Compound	Symmetry	System	Functional	Result
Sr2Ag2Au	#12	197Au Mössbauer spectrum	r2SCAN	quadrupole splitting ΔEQ of Au 1.70 mm/s; EFG tensor eigenvalue Vzz for Au 15.7 ×10²¹ V/m²; EFG asymmetry parameter η at the Au site 0.37
TiNiRuIr	#47	193Ir Mössbauer spectrum	r2SCAN	quadrupole splitting ΔEQ of Ir 1.46 mm/s; EFG tensor eigenvalue Vzz for Ir 8.49 ×10²¹ V/m²; EFG asymmetry parameter η at the Ir site 0.87
IrCuZn2	#65	193Ir Mössbauer spectrum	r2SCAN	quadrupole splitting ΔEQ of Ir 2.40 mm/s; EFG tensor eigenvalue Vzz for Ir 13.8 ×10²¹ V/m²; EFG asymmetry parameter η at the Ir site 0.90
TiV5Ir2	#115	193Ir Mössbauer spectrum	r2SCAN	quadrupole splitting ΔEQ of Ir -0.43 mm/s; EFG tensor eigenvalue Vzz for Ir -2.77 ×10²¹ V/m²; EFG asymmetry parameter η at the Ir site 0.26
Ca2AuAl	#11	197Au Mössbauer spectrum	r2SCAN	quadrupole splitting ΔEQ of Au -2.05 mm/s; EFG tensor eigenvalue Vzz for Au -18.0 ×10²¹ V/m²; EFG asymmetry parameter η at the Au site 0.69
K4AuBr2Cl	P2/m	197Au Mössbauer spectrum	r²SCAN+rVV10	quadrupole splitting ΔEQ of Au 0.17 mm/s; EFG tensor eigenvalue Vzz for Au 1.61 ×10²¹ V/m²; EFG asymmetry parameter η at the Au site 0.25
Ba2AuAl4Ge3	P-4m2	197Au Mössbauer spectrum	r2SCAN	quadrupole splitting ΔEQ of Au -2.60 mm/s; EFG tensor eigenvalue Vzz for Au -24.5 ×10²¹ V/m²; EFG asymmetry parameter η at the Au site 0.00
Mg6RhIr	#25	193Ir Mössbauer spectrum	r2SCAN	quadrupole splitting ΔEQ of Ir -0.59 mm/s; EFG tensor eigenvalue Vzz for Ir -3.59 ×10²¹ V/m²; EFG asymmetry parameter η at the Ir site 0.59
Sr2Ag3AuZn4	P-4m2	197Au Mössbauer spectrum	r2SCAN	quadrupole splitting ΔEQ of Au 2.08 mm/s; EFG tensor eigenvalue Vzz for Au 19.6 ×10²¹ V/m²; EFG asymmetry parameter η at the Au site 0.00
Ir3Te8	#148	193Ir Mössbauer spectrum	r²SCAN+rVV10	quadrupole splitting ΔEQ of Ir 1.97 mm/s; EFG tensor eigenvalue Vzz for Ir 11.7 ×10²¹ V/m²; EFG asymmetry parameter η at the Ir site 0.75
La3Y2Ir2	#12	193Ir Mössbauer spectrum	r2SCAN	quadrupole splitting ΔEQ of Ir 2.31 mm/s; EFG tensor eigenvalue Vzz for Ir 14.4 ×10²¹ V/m²; EFG asymmetry parameter η at the Ir site 0.48
Ti2Fe2Ir2GaAl	#115	193Ir Mössbauer spectrum	r2SCAN	quadrupole splitting ΔEQ of Ir -0.23 mm/s; EFG tensor eigenvalue Vzz for Ir -1.31 ×10²¹ V/m²; EFG asymmetry parameter η at the Ir site 0.87
TaPd2Au2	#12	197Au Mössbauer spectrum	r2SCAN	quadrupole splitting ΔEQ of Au -0.75 mm/s; EFG tensor eigenvalue Vzz for Au -6.14 ×10²¹ V/m²; EFG asymmetry parameter η at the Au site 0.96
Cs2Cu2AuI6	#12	197Au Mössbauer spectrum	r²SCAN+rVV10	quadrupole splitting ΔEQ of Au 3.45 mm/s; EFG tensor eigenvalue Vzz for Au 32.5 ×10²¹ V/m²; EFG asymmetry parameter η at the Au site 0.00
Sc4FeIr	#15	193Ir Mössbauer spectrum	r2SCAN	quadrupole splitting ΔEQ of Ir 2.09 mm/s; EFG tensor eigenvalue Vzz for Ir 12.6 ×10²¹ V/m²; EFG asymmetry parameter η at the Ir site 0.67
LaPdCuAu	#160	197Au Mössbauer spectrum	r2SCAN	quadrupole splitting ΔEQ of Au 2.14 mm/s; EFG tensor eigenvalue Vzz for Au 20.1 ×10²¹ V/m²; EFG asymmetry parameter η at the Au site 0.00
CaLa2Ir	#166	193Ir Mössbauer spectrum	r2SCAN	quadrupole splitting ΔEQ of Ir -0.50 mm/s; EFG tensor eigenvalue Vzz for Ir -3.23 ×10²¹ V/m²; EFG asymmetry parameter η at the Ir site 0.00
SrAg2Au3	#191	197Au Mössbauer spectrum	r2SCAN	quadrupole splitting ΔEQ of Au -2.42 mm/s; EFG tensor eigenvalue Vzz for Au -20.8 ×10²¹ V/m²; EFG asymmetry parameter η at the Au site 0.78
Ca4Pd2AgAu	R-3m	197Au Mössbauer spectrum	r2SCAN	quadrupole splitting ΔEQ of Au 0.11 mm/s
Lu5Au2Te2	#64	197Au Mössbauer spectrum	r²SCAN+rVV10	quadrupole splitting ΔEQ of Au 1.73 mm/s; EFG tensor eigenvalue Vzz for Au 16.3 ×10²¹ V/m²; EFG asymmetry parameter η at the Au site 0.08
Ir2Zn2Ga	P4/mbm	193Ir Mössbauer spectrum	r2SCAN	quadrupole splitting ΔEQ of Ir -0.11 mm/s; EFG tensor eigenvalue Vzz for Ir -0.67 ×10²¹ V/m²; EFG asymmetry parameter η at the Ir site 0.73
BaMg9Au2	#141	197Au Mössbauer spectrum	r2SCAN	quadrupole splitting ΔEQ of Au 1.03 mm/s; EFG tensor eigenvalue Vzz for Au 8.72 ×10²¹ V/m²; EFG asymmetry parameter η at the Au site 0.84
Y2Ru3Ir	#194	193Ir Mössbauer spectrum	r2SCAN	quadrupole splitting ΔEQ of Ir -2.37 mm/s; EFG tensor eigenvalue Vzz for Ir -15.3 ×10²¹ V/m²; EFG asymmetry parameter η at the Ir site 0.00
K3PbIrO6	#167	193Ir Mössbauer spectrum	r2SCAN	quadrupole splitting ΔEQ of Ir -4.38 mm/s; EFG tensor eigenvalue Vzz for Ir -28.4 ×10²¹ V/m²; EFG asymmetry parameter η at the Ir site 0.00